HSEsol run on Cs2PdTe2 (space group C2/m) finished: V/N = 36.9 Å^3/atom